We ran DFT (PBEsol) on a neutral Hf vacancy (next to 4 Ge) in hafnium germanide Hf₃Ge [P1] (32-atom cell, Hf-rich) and found that its formation energy is 3.08 eV. We ran r2SCAN meta-GGA on a neutral Sr vacancy in Sr-Au-Zn compound Sr₂Au₇Zn [P4̄m2] (30-atom cell, from the pure elements) and found that its formation energy is 3.60 eV. When a neutral Cd vacancy (site 2 of 3) in Cd₃Hg₃Se₂Te₄ [P1] (24-atom cell, from the pure elements) is calculated with r2SCAN meta-GGA, the formation energy is 2.35 eV. When a neutral Zr vacancy (site 2 of 2) in Zr-Pd-Zn-Al compound Zr₃Pd₃Zn₂Al [Amm2] (27-atom cell, from the pure elements) is calculated with DFT (PBEsol) (remark: doubtful: it relaxed to a cell whose proportions differ from the given one's by over 8%), the formation energy is 3.13 eV. When a neutral As vacancy in NpAsSe [P4/nmm] (24-atom cell, from the pure elements) is calculated with DFT (PBEsol), the formation energy is 1.60 eV. When a neutral Pd vacancy in Co4PdNi3 [C2/m] (32-atom cell, from the pure elements) is calculated with SevenNet-0 (machine-learned potential), the formation energy is 0.73 eV. We ran HSE06 hybrid DFT on a neutral Ba vacancy (next to 3 Ag and 4 Ga) in Ba-Ag-Ga compound Ba₄Ag₃Ga [Pmm2] (32-atom cell, from the pure elements) (remark: doubtful: it includes the strain energy of another functional's geometry) and found that its formation energy is 1.65 eV. We ran r2SCAN meta-GGA on a neutral Ni-on-Sb antisite (5-fold site) in La2Pd4NiSb3 [P-4m2] (30-atom cell, from the pure elements) and found that its formation energy is 2.67 eV.